r²SCAN predicts that CsK2Ac3Te6 [C2/m, no. 12] has an average distance from Cs to its 6 nearest neighbors of 3.746 Å and an average distance from K to its 6 nearest neighbors of 3.691 Å. r²SCAN predicts that Cs2ThPbS4 [P2/m, no. 10] has an average distance from Cs to its 6 nearest neighbors of 3.536 Å.